First-principles data

DFT (r2SCAN) run on Nb7S3 (C2/m), no spin finished: formation energy from the elements = -0.6 eV atom⁻¹
r2SCAN+U run on NiBaAs2O7 (P-1, No. 2) finished: ρ = 4.93 g/cc, decomposition energy ΔEd (compound minus competing phases) = 19 meV per atom
DFT (r2SCAN) run on Nb3BiNa11KO16 (Cm, No. 8) finished: ρ = 4.21 g/cc, decomposition energy ΔEd (compound minus competing phases) = 23 meV per atom, atomisation energy per atom = 4.67 eV atom⁻¹
DFT (r2SCAN) run on Nb2AgO6 (Pbcn, No. 60) finished: shear modulus = 53 GPa, E = 140 GPa
r2SCAN+rVV10 run on Ba3Y2O5 (I4/mmm) finished: ρ = 4.88 g/cc, decomposition energy ΔEd (compound minus competing phases) = 48 meV per atom, atomisation energy per atom = 6.04 eV atom⁻¹, electronic DOS g(EF) = 0.21 per eV per atom
DFT (r2SCAN) run on Th3La5Ge6 (Amm2, No. 38) finished: bulk modulus B0 = 67 GPa
DFT (r2SCAN) run on Ta3Ga2C2 (P-3m1) finished: shear modulus = 115 GPa, E = 288 GPa
DFT (r2SCAN) run on Zr2Sc3N (P6_3/mmc, No. 194) finished: formation energy from the elements = -0.7 eV atom⁻¹